[HSE06+D3] As2Te3 (P21/m, No. 11): theoretical E_g^dir = 0.33 eV, ρ = 6.79 g/cm³, E_compound − E_competing phases = 12 meV/atom [experimental value: As2Te3 (C2/m): band gap 1.0 eV (298 K); As2Te3 (monoclinic, C2/m): density 6.25 g/cm³]
[HSE06] Tl2Cu2SnTe4 (thallium copper tin telluride) (Fmm2, No. 42): theoretical E_g^dir = 0.94 eV, theoretical band gap with SOC = 0.61 eV
[HSE06] KCuZrTe3 (potassium copper zirconium telluride) (Cmcm, No. 63): theoretical E_g^dir = 0.18 eV, theoretical band gap with SOC = 0.00 eV
[r2SCAN] YAlN2 (yttrium aluminum nitride) (Pna21, No. 33): theoretical E_g^dir = 2.87 eV
[HSE06] Sr2Ca2As2O (I4/mmm, No. 139): theoretical E_g^dir = 1.77 eV, theoretical band gap with SOC = 1.66 eV
[HSE06] Zr3TiO8 (P-1): theoretical E_g^dir = 4.87 eV, theoretical band gap with SOC = 4.82 eV, ρ = 5.50 g/cm³, E_compound − E_competing phases = 37 meV/atom
[HSE06] BiInTe (bismuth indium telluride) (P21/m, No. 11): theoretical E_g^dir = 0.99 eV, theoretical band gap with SOC = 0.33 eV
[HSE06] NaMnSi2O6 (C2/c): theoretical E_g^dir = 3.03 eV, ρ = 3.59 g/cm³, E_compound − E_competing phases = -5 meV/atom [experimental value: density 3.51 g/cm³ (clinopyroxene)]
[HSE06] thortveitite-type Mg2As2O7 (C2/m): theoretical E_g^dir = 5.52 eV
[HSEsol] LaTiSbO6 (P312, No. 149): theoretical E_g^dir = 4.89 eV, theoretical band gap with SOC = 4.75 eV, ρ = 5.63 g/cm³, E_compound − E_competing phases = 12 meV/atom
[HSE06] Sr3ZnSe4 (strontium zinc selenide) (P-43m, No. 215): theoretical E_g^dir = 2.57 eV
[HSE06] CaLaAlO4 (calcium lanthanum aluminum oxide) (I4mm, No. 107): theoretical E_g^dir = 4.97 eV, theoretical band gap with SOC = 4.58 eV, ρ = 5.33 g/cm³, E_compound − E_competing phases = 25 meV/atom